First-principles data

Crystal  Symmetry  Case  Method  Result
cubic yttrium iron garnet  Ia-3d, #230  -  r2SCAN+U  dNN(Fe–O) 1.87 Å; dNN(Y–O) 2.36 Å
orthorhombic Mo3B  Cmcm, #63  -  r²SCAN  partial DOS of Mo 4d states at EF per eV and Mo atom 0.76; partial DOS of B 2p states at EF per eV and B atom 0.091
cubic Zn4Cu4Ca3  I-43m, #217  -  r²SCAN  Cu 3d electron count per atom (filled states) 9.8; occupied Cu 3d band centre relative to EF -3.22 eV; Zn 3d electron count per atom (filled states) 10; occupied Zn 3d band centre relative to EF -7.37 eV
Eu2OsH6  Fm-3m  -  r²SCAN  hull distance 0.0 meV/atom; crystal binding energy relative to isolated atoms 3.61 eV per atom; theoretical density 7.87 g/cc; heat of formation with spin-orbit effects included -0.667 eV per atom
monoclinic Pd8TiGe2  C2/m, #12  -  r²SCAN  avg. Bader vol. (Ti) 9.7 Å3; avg. Bader vol. (Pd) 16.3 Å3; avg. Bader vol. (Ge) 12.7 Å3
hexagonal ScBa3B9O18  P63/m, #176  -  r²SCAN  Ba 5p electron count per atom (filled states) 5.9; band center ε_5p − E_VBM of occupied Ba states -9.97 eV; Sc 3d electron count per atom (filled states) 1.1; band center ε_3d − E_VBM of occupied Sc states -2.57 eV; B 2p electron count per atom (filled states) 1.1; band center ε_2p − E_VBM of occupied B states -4.83 eV
triclinic FeCO7S  P-1, #2  -  r2SCAN+U+rVV10  asymptotic Curie temperature -57 K
orthorhombic Sn3SbAs2  Fmm2, #42  119Sn nuclear gamma resonance (NGR) spectrum  r2SCAN+rVV10  site-averaged isomer shift δIS (CaSnO3 or SnO2 reference) 2.47 mm/s